At the LAK on r2SCAN geometries level, an H atom (neighbours In at 1.94 Å (which has 5 O), In at 2.23 Å (5 O); nearest O at 2.65 and 2.76 Å) at an O vacancy holding two H (charge +2; as one H on metal and a hydroxyl; the missing O was bonded to 3 In and 1 Ga; nearest metals In at 2.1 Å, In at 2.2 Å, Ga at 2.3 Å, In at 2.4 Å and Ga at 3.4 Å) in am-InGaZnO4 (remark: such values missed their lab check, which had only other elements; a learned potential made the glass) shows a quadrupole coupling C_Q of ²H of 0.026 MHz and a field-gradient asymmetry η of 0.53.